Calculated properties

B1WC run on Al₂AsInP₂ (I4̄m2, #119), with the lattice vectors of GaAl₂P₂As finished: computed band gap = 2.12 eV
r2SCAN run on InSnSb (F-43m), on the lattice of InSnBi finished: lowest optical phonon at the zone centre (negative if imaginary) = 60.51 cm⁻¹
LDA run on palladium, +2.4% uniaxial strain parallel to [110] finished: density of states within about 0.2 eV of the Fermi level = 2.116 states/eV per atom, mean Fermi velocity = 3.039 10⁵ m/s, Drude plasma energy (mean over directions) = 7.699 eV, resistivity times mean free path, ρλ (mean over directions) = 3.959 10⁻¹⁶ Ω m², energy relative to the unstrained cell = 3.368 meV/atom, uniaxial stress, positive in tension = 2.756 GPa [expt.: unstrained Pd (Fm-3m): plasma energy 6.5 eV (crystalline, Drude range up to 0.16 eV, damping 0.16 eV, optical)]
r2SCAN run on La3LuO6 (P3m1), +3.6% uniaxial strain along [0001] finished: mean transverse strain = -0.852 %
r²SCAN+D3(BJ) run on B4As3P (Cm) (remark: doubtful: it includes the strain energy of another functional's geometry) finished: energy of mixing from BP and BAs in the P63mc structure = 13.07 meV/atom
MACE-MPA-0+D3(BJ) (machine-learned potential) run on BrCa₃I₂P (Pm, #6) finished: formation energy = -1.65 eV/atom
HSE06 run on ordered Cd₀.₅Hg₀.₂₅Zn₀.₂₅S₀.₂₅Te₀.₇₅ (Amm2, #38) finished: electron effective mass = 0.10 m_e
BEEF-vdW run on barium tin sulfide (Ba₂SnS₄) (Ama2, #40) finished: formation energy = -1.57 eV/atom
PET-OMat-S (machine-learned potential) run on Sc₃RuPt₂ intermetallic (P4/mmm, #123) finished: elastic constant C44 = 56.05 GPa, Poisson's ratio (Hill average) = 0.321, longitudinal speed of sound in a polycrystal = 4.614 km/s, transverse speed of sound in a polycrystal = 2.371 km/s, elastic Debye temperature = 304.8 K
HSE06 run on LaNb₂Ru₃ intermetallic (P4/mmm, #123), (100)-plane biaxial strain: +0.8% finished: density of states within about 0.2 eV of the Fermi level = 0.520 states/eV per atom, energy relative to the unstrained cell = 2.691 meV/atom, mean in-plane stress, positive in tension = 2.961 GPa
r2SCAN run on LiNbO3-type zinc metastannate, +0.75% uniaxial strain parallel to [0001] (remark: without LO-TO splitting) finished: highest zone-center phonon = 697 cm-1
PBEsol run on calcium aluminum oxide (Ca₃AlO) (Pm3̄m, #221), -0.5% uniaxial strain parallel to [110] finished: density of states within about 0.2 eV of the Fermi level = 0.714 states/eV per atom